Calculated properties

Al3CoO6 in R3, at 300 K; r²SCAN+U; percentage ratio of third-order to harmonic forces under classical thermal sampling: 11; percentage contribution of four-phonon processes to the scattering of heat-carrying phonons: 2; tunnelling contribution as a percentage of thermal conductivity: 1
HfO6SnTi in P42nm, at 300 K; r²SCAN; percentage ratio of third-order to harmonic forces under classical thermal sampling: 14; percentage contribution of four-phonon processes to the scattering of heat-carrying phonons: 7; tunnelling contribution as a percentage of thermal conductivity: 6
Al2BiLaO6 in Imm2, at 600 K; r²SCAN; percentage ratio of third-order to harmonic forces under classical thermal sampling: 18; percentage contribution of four-phonon processes to the scattering of heat-carrying phonons: 19; tunnelling contribution as a percentage of thermal conductivity: 37
C22H12MnO8 in P-1, at 300 K; r²SCAN+rVV10; percentage ratio of third-order to harmonic forces under classical thermal sampling: 12; percentage contribution of four-phonon processes to the scattering of heat-carrying phonons: 27; tunnelling contribution as a percentage of thermal conductivity: 38
B3Be3F4LiO9Sr3 in R3m, at 600 K; r²SCAN; percentage ratio of third-order to harmonic forces under classical thermal sampling: 19; percentage contribution of four-phonon processes to the scattering of heat-carrying phonons: 24; tunnelling contribution as a percentage of thermal conductivity: 48
scandium(III) selenide in C2/c, at 300 K; r²SCAN; percentage ratio of third-order to harmonic forces under classical thermal sampling: 19; percentage contribution of four-phonon processes to the scattering of heat-carrying phonons: 7; tunnelling contribution as a percentage of thermal conductivity: 5
BaO5PdSm2 in P4/mbm, at 600 K; r²SCAN; percentage ratio of third-order to harmonic forces under classical thermal sampling: 21; percentage contribution of four-phonon processes to the scattering of heat-carrying phonons: 16; tunnelling contribution as a percentage of thermal conductivity: 29
CuGa5Te8 in P-42m, at 300 K; r²SCAN+rVV10; percentage ratio of third-order to harmonic forces under classical thermal sampling: 19; percentage contribution of four-phonon processes to the scattering of heat-carrying phonons: 8; tunnelling contribution as a percentage of thermal conductivity: 2
Ir2S3 in Pbcn, at 600 K; r²SCAN; percentage ratio of third-order to harmonic forces under classical thermal sampling: 14; percentage contribution of four-phonon processes to the scattering of heat-carrying phonons: 6; tunnelling contribution as a percentage of thermal conductivity: 2
Cu2O5Pr2 in Pbam, at 300 K; r²SCAN; percentage ratio of third-order to harmonic forces under classical thermal sampling: 16; percentage contribution of four-phonon processes to the scattering of heat-carrying phonons: 9; tunnelling contribution as a percentage of thermal conductivity: 19
Mg2N8Si5 in Cc, at 300 K; r²SCAN; percentage ratio of third-order to harmonic forces under classical thermal sampling: 11; percentage contribution of four-phonon processes to the scattering of heat-carrying phonons: 8; tunnelling contribution as a percentage of thermal conductivity: 9
B2GdLi3O6 in P21/c, at 600 K; r²SCAN; percentage ratio of third-order to harmonic forces under classical thermal sampling: 20; percentage contribution of four-phonon processes to the scattering of heat-carrying phonons: 10; tunnelling contribution as a percentage of thermal conductivity: 36
Al10V in Fd-3m, at 300 K; r²SCAN; percentage ratio of third-order to harmonic forces under classical thermal sampling: 17; percentage contribution of four-phonon processes to the scattering of heat-carrying phonons: 8; tunnelling contribution as a percentage of thermal conductivity: 30
PtSe in P42/mmc, at 600 K; r²SCAN; percentage ratio of third-order to harmonic forces under classical thermal sampling: 20; percentage contribution of four-phonon processes to the scattering of heat-carrying phonons: 16; tunnelling contribution as a percentage of thermal conductivity: 1
MnSe4Zn3 in P-43m, at 600 K; r²SCAN; percentage ratio of third-order to harmonic forces under classical thermal sampling: 30; percentage contribution of four-phonon processes to the scattering of heat-carrying phonons: 27; tunnelling contribution as a percentage of thermal conductivity: 4
LaMnSbO6 in P312, at 600 K; r²SCAN+U; percentage ratio of third-order to harmonic forces under classical thermal sampling: 19; percentage contribution of four-phonon processes to the scattering of heat-carrying phonons: 9; tunnelling contribution as a percentage of thermal conductivity: 8
O3SnTi in P21/m, at 300 K; r²SCAN+rVV10; percentage ratio of third-order to harmonic forces under classical thermal sampling: 15; percentage contribution of four-phonon processes to the scattering of heat-carrying phonons: 15; tunnelling contribution as a percentage of thermal conductivity: 12
PtSnSe in P213, at 300 K; r²SCAN; percentage ratio of third-order to harmonic forces under classical thermal sampling: 15; percentage contribution of four-phonon processes to the scattering of heat-carrying phonons: 3; tunnelling contribution as a percentage of thermal conductivity: 1
Ti2Ni2AlSb in I-42d, at 600 K; r²SCAN; percentage ratio of third-order to harmonic forces under classical thermal sampling: 19; percentage contribution of four-phonon processes to the scattering of heat-carrying phonons: 4; tunnelling contribution as a percentage of thermal conductivity: 5
AgS8Sc5 in F-43m, at 300 K; r²SCAN; percentage ratio of third-order to harmonic forces under classical thermal sampling: 20; percentage contribution of four-phonon processes to the scattering of heat-carrying phonons: 9; tunnelling contribution as a percentage of thermal conductivity: 7
FeNiSb2Zr2 in R3m, at 300 K; r²SCAN; percentage ratio of third-order to harmonic forces under classical thermal sampling: 12; percentage contribution of four-phonon processes to the scattering of heat-carrying phonons: 4; tunnelling contribution as a percentage of thermal conductivity: 1
BaLi2S4Si in I-42m, at 600 K; r²SCAN; percentage ratio of third-order to harmonic forces under classical thermal sampling: 24; percentage contribution of four-phonon processes to the scattering of heat-carrying phonons: 12; tunnelling contribution as a percentage of thermal conductivity: 13
zinc sulphide in P3m1, at 300 K; r²SCAN; percentage ratio of third-order to harmonic forces under classical thermal sampling: 21; percentage contribution of four-phonon processes to the scattering of heat-carrying phonons: 17; tunnelling contribution as a percentage of thermal conductivity: 1
AgRb2Sb in Cmcm, at 300 K; r²SCAN+rVV10; percentage ratio of third-order to harmonic forces under classical thermal sampling: 26; percentage contribution of four-phonon processes to the scattering of heat-carrying phonons: 21; tunnelling contribution as a percentage of thermal conductivity: 13
Al2As2Sr in R-3m, at 600 K; r²SCAN+rVV10; percentage ratio of third-order to harmonic forces under classical thermal sampling: 26; percentage contribution of four-phonon processes to the scattering of heat-carrying phonons: 14; tunnelling contribution as a percentage of thermal conductivity: 2
O4RhTa in I41md, at 300 K; r²SCAN; percentage ratio of third-order to harmonic forces under classical thermal sampling: 14; percentage contribution of four-phonon processes to the scattering of heat-carrying phonons: 5; tunnelling contribution as a percentage of thermal conductivity: 2
Ca4OPSb in I4mm, at 300 K; r²SCAN; percentage ratio of third-order to harmonic forces under classical thermal sampling: 16; percentage contribution of four-phonon processes to the scattering of heat-carrying phonons: 14; tunnelling contribution as a percentage of thermal conductivity: 8
lithium orthoniobate in Pmn21, at 300 K; r²SCAN; percentage ratio of third-order to harmonic forces under classical thermal sampling: 17; percentage contribution of four-phonon processes to the scattering of heat-carrying phonons: 5; tunnelling contribution as a percentage of thermal conductivity: 3
AlO4Pt in I41md, at 300 K; r²SCAN; percentage ratio of third-order to harmonic forces under classical thermal sampling: 11; percentage contribution of four-phonon processes to the scattering of heat-carrying phonons: 2; tunnelling contribution as a percentage of thermal conductivity: 1
BiIrMgO6 in P-31c, at 300 K; r²SCAN; percentage ratio of third-order to harmonic forces under classical thermal sampling: 14; percentage contribution of four-phonon processes to the scattering of heat-carrying phonons: 8; tunnelling contribution as a percentage of thermal conductivity: 5
α-tungsten monoboride, at 300 K; r²SCAN; percentage ratio of third-order to harmonic forces under classical thermal sampling: 11; percentage contribution of four-phonon processes to the scattering of heat-carrying phonons: 3; tunnelling contribution as a percentage of thermal conductivity: 1
MnO3Zr in R3c, at 300 K; r²SCAN+U; percentage ratio of third-order to harmonic forces under classical thermal sampling: 15; percentage contribution of four-phonon processes to the scattering of heat-carrying phonons: 8; tunnelling contribution as a percentage of thermal conductivity: 6